First-principles data

1. C3 Ga2 Zr5 [R-3m], (10-11) surface, Zr-terminated, with C, Ga, Zr and Zr beneath: r2SCAN work function 3.21 eV
2. Cu1 Zr2 [I4/mmm], (101) surface, terminated by a half layer of Cu, with Zr beneath: r2SCAN work function 3.72 eV
3. Ge2 Ni2 Sr1 [I4/mmm], (001) surface, Sr-terminated, with Ge beneath: r2SCAN work function 2.58 eV
4. Ba1 Ca14 Mg1 [Amm2], (011) surface, terminated by 4 Ca, with Ca3Mg beneath: r2SCAN work function 2.86 eV
5. ErHg3 [P63/mmc], (0001) surface, ending in ErHg3 over ErHg3: r2SCAN work function 3.93 eV
6. C3 Cr2 Nb2 [C2/m], (001) surface, Cr-terminated, with C beneath: r2SCAN work function 4.25 eV
7. Y2Co2Cu [Immm], (011) surface, ending in Cu over Co: r2SCAN work function 3.83 eV
8. Al1 Os1 [Pm-3m], (100) surface, Al-terminated, with Os beneath: r2SCAN work function 3.05 eV